- reaction Ru(chd)(CO)3* → Ru(CO)3* + chd* on Ru(0001) precovered with 3.8 CO per nm², 1.59 nm² cell, chd: 1,3-cyclohexadiene: r²SCAN+rVV10//rev-vdW-DF2 (remark: the same calculation in rev-vdW-DF2 missed its lab check on clean surfaces' barriers; only an estimate, as no saddle converged; the clean surface's value is doubtful) ΔE_TS relative to the clean surface (gas-phase reference for both) 0.07 eV
- the reaction Ir(MeCp)(cod)* → Ir(MeCp)* + cod* on Ir(111) precovered with 1.2 (MeCp) per nm², 1.61 nm² cell, cod: 1,5-cyclooctadiene: r²SCAN+rVV10//rev-vdW-DF2 (remark: the same calculation in rev-vdW-DF2 missed its lab check on clean surfaces' barriers; a lower path, on which other bonds change too, may exist; DFT didn't follow the whole path; it binds differently on the clean surface; the clean surface's value is doubtful) ΔE_TS relative to the clean surface (gas-phase reference for both) 0.63 eV